At the DFT-PBEsol level, the point defect Mn_{Ta} in L12 Co3Ta (No. 221) (1 out of 8) shows a substitution energy of 1.70 eV.
According to DFT (LDA), trigonal TcTl2F6 (No. 164) (remark: doubtful: the average over energy may be far from the value at the Fermi level itself, and can even change the other way) has a density of states within about 0.4 eV of the Fermi level of 0.918 states/eV per atom.
At the DFT-PBEsol level, rhombohedral ordered In0.75Al0.25P(11-20) surface (No. 166) (thickness t = 5.7 Å) shows a surface energy of 0.90 J/m².
According to DFT-HSE06, orthorhombic Ni2MgCa2(100) surface (No. 71) (thickness t = 8.3 Å) (remark: doubtful: it includes the strain energy of another functional's geometry) has a surface energy of 0.89 J/m².